DFT results

NiAgZn4 (C2/m)
functional: r²SCAN
electronic DOS at the Fermi energy: 0.28 per eV per atom

Ti9Co2Ru18B8 (P4/mbm, #127)
functional: r²SCAN
electronic DOS at the Fermi energy: 0.34 per eV per atom